First-principles data

With one-shot HSE06 on r2SCAN+rVV10 orbitals and geometries, we obtain for a free-standing (-111) film of 6 cation layers cut from monoclinic (P21/c) HfO2 (bare, doped with 2 N for O and 1 O vacancy per 44 Å² cell, dopants in the second cation layer) (remark: not checked against measurements) a solution energy (taking up NH3 and giving off H2O) of 2.909 eV per N.